compound; functional; distance between the newly bonded Cu and O atoms in the first product [angstrom]; MBO(Cu–O) for the new bond in the first product; Hirshfeld charge q(Cu) in the first product [e]; length of the newly formed H–Cl bond in the second product [angstrom]; Mayer bond index for the H-Cl bond formed in the second product
the gas-phase protolysis CuCl + CH3CH2OH → Cu(CH3CH2O) + HCl; ωB97X-D3(BJ); 1.80; 0.84; 0.42; 1.28; 0.99